YNiSn in P$\bar{6}$2m | r2SCAN | width of the spectral range with hyperbolic behavior 0.00 eV | chroma 9 | color coordinate L* 74 | a* (CIE 1976 L*a*b*) 9 | b* color value (+ yellow, − blue) 1 | smallest principal value of ħω_p 2.36 eV
RbHgCl in P4/nmm | r²SCAN+rVV10 | width of the spectral range with hyperbolic behavior 0.20 eV | chroma 14 | color coordinate L* 56 | a* (CIE 1976 L*a*b*) -2 | b* color value (+ yellow, − blue) -14 | solar absorptance of a flat surface 80 %
zirconium tritelluride in P2$_1$/m | r²SCAN+rVV10 | width of the spectral range with hyperbolic behavior 0.26 eV | chroma 4 | color coordinate L* 67 | a* (CIE 1976 L*a*b*) 3 | b* color value (+ yellow, − blue) 2 | smallest principal value of ħω_p 0.74 eV
MgZn in P63/mmc | r2SCAN | width of the spectral range with hyperbolic behavior 0.00 eV | chroma 1 | color coordinate L* 94 | a* (CIE 1976 L*a*b*) -1 | b* color value (+ yellow, − blue) 1 | smallest principal value of ħω_p 6.06 eV
LiSnSb$_2$ in P4/mmm | r²SCAN+rVV10 | width of the spectral range with hyperbolic behavior 0.30 eV | chroma 3 | color coordinate L* 93 | a* (CIE 1976 L*a*b*) -2 | b* color value (+ yellow, − blue) -2 | smallest principal value of ħω_p 6.23 eV
ZrMoSi in Pnma | r2SCAN | width of the spectral range with hyperbolic behavior 0.00 eV | chroma 3 | color coordinate L* 78 | a* (CIE 1976 L*a*b*) 0.00 | b* color value (+ yellow, − blue) 3 | smallest principal value of ħω_p 2.66 eV
ThRu2SiC in Cmcm | r2SCAN | width of the spectral range with hyperbolic behavior 0.00 eV | chroma 1 | color coordinate L* 76 | a* (CIE 1976 L*a*b*) 0.00 | b* color value (+ yellow, − blue) -1 | smallest principal value of ħω_p 2.53 eV
Bi$_2$SI in R$\bar{3}$m | r2SCAN | width of the spectral range with hyperbolic behavior 0.00 eV | chroma 3 | color coordinate L* 67 | a* (CIE 1976 L*a*b*) 1 | b* color value (+ yellow, − blue) -3 | solar absorptance of a flat surface 63 %
Au$_2$HgSn$_3$ in P6$_3$/mcm | r²SCAN+rVV10 | width of the spectral range with hyperbolic behavior 0.00 eV | chroma 4 | color coordinate L* 91 | a* (CIE 1976 L*a*b*) -2 | b* color value (+ yellow, − blue) 3 | smallest principal value of ħω_p 6.28 eV
Li$_3$Pt$_2$Bi$_2$ in P$\bar{4}$m2 | r²SCAN+rVV10 | width of the spectral range with hyperbolic behavior 0.00 eV | chroma 38 | color coordinate L* 76 | a* (CIE 1976 L*a*b*) 15 | b* color value (+ yellow, − blue) 35 | smallest principal value of ħω_p 5.81 eV
palladium monoantimonide in Pm$\bar{3}$m | r2SCAN | width of the spectral range with hyperbolic behavior 0.00 eV | chroma 8 | color coordinate L* 77 | a* (CIE 1976 L*a*b*) 5 | b* color value (+ yellow, − blue) 6 | smallest principal value of ħω_p 7.90 eV
MgPdAs in I4/mmm | r2SCAN | width of the spectral range with hyperbolic behavior 0.00 eV | chroma 10 | color coordinate L* 69 | a* (CIE 1976 L*a*b*) 10 | b* color value (+ yellow, − blue) -3 | smallest principal value of ħω_p 3.09 eV